Computed values

Calculations on a 2D sheet of orthorhombic GeS (1 ML) with rev-vdW-DF2 yield an energy of cleavage of 0.53 J/m².
Calculations on PbSb2O6-type CaSb2O6 in P-31m, no. 162 with r2SCAN+D4 yield a computed minimum direct band gap of 4.012 eV.
With revTPSS, we obtain for Cd2PI(11-20) surface in P3m1, no. 156 (10.9 Å thick layer) a conduction band minimum below the vacuum level of 3.78 eV.
With PBE+D3(BJ), we obtain for Bi replacing Zr (Bi_Zr) in HfZr2Se6 in P-3m1, no. 164 (1 out of 8) a cell parameter a of 3.770 Å, a unit cell dimension c of 17.98 Å, an average nearest-neighbor distance at the 6-coordinate dopant site of 2.834 Å and a lattice volume change on a per-atom basis of 1.040 %.
Calculations on YScSi2O7 in C2, no. 5 with MACE-MPA-0 (machine-learned potential) yield a mixing energy relative to Sc2Si2O7 and Y2Si2O7 in the C2/m structure of -0.011 meV/atom.
With SevenNet-l3i5 (machine-learned potential), we obtain for a neutral H interstitial in SiGe in Pm (32-atom cell, Si-rich) a ΔEf of 0.76 eV.
With hybrid DFT (HSE06), we obtain for a (010) film of ScInN2 (about 8 Å thick ({110} on the underlying cubic axes), with Ga for the outermost Sc) (remark: doubtful: this k-mesh is coarse for a metal) a work function of 5.05 eV.
With DFT (PBE), we obtain for a neutral vacancy on the Pt sublattice (V_Pt) (next to 6 Te) in mitrofanovite Pt3Te4 in R-3m, no. 166 (28 atoms/cell) a mean radial shift ⟨Δr⟩ of the defect's first neighbours (negative if inward) of -0.070 Å and a largest atomic shift in the host crystal of 0.420 Å.
With LAK, we obtain for B3 BeTe(110) surface (9.9 Å thick layer) a VBM depth below vacuum of 5.41 eV.
With DFT (LDA), we obtain for Mo4S3Te5 in Pm an average electron effective mass of 0.54 m_0.
Calculations on a 2D sheet of 2H-TaS2 (1 ML) with PET-OMAD-S (machine-learned potential) (remark: doubtful: it includes the strain energy of another functional's geometry) yield a ΔHf of -1.11 eV per atom.
In the lab, SiO2 (amorphous) shows an electron affinity of 0.9 eV (300 K, approximate). With DFT (PBE), we obtain for the (110) surface of stishovite (SiO2) (6.0 Å thick layer) a conduction band minimum below the vacuum level of 4.07 eV.